First-principles data

Task: estimate the r2SCAN result for an O atom (bonded to 3 In and 1 Zn; 3.95 Å from the defect) at interstitial H (charge -1; as H on metal; nearest metals Ga at 1.6 Å, Ga at 2.5 Å, In at 2.7 Å, Ga at 3.2 Å and Ga at 3.8 Å) in InGaZnO₄ (amorphous, low density, 5.24 g/cm³) (remark: not checked against measurements; a learned potential made the glass; usually not the lowest form at this charge; without the cell's charged background, about 0.2 eV higher per unit of positive charge; with the core hole its sign may differ).
Answer: initial-state O 1s binding-energy shift (relative to its element's mean in the defect-free film) 0.46 eV and initial-state O 1s binding-energy shift (relative to the same atom without the defect) 0.00 eV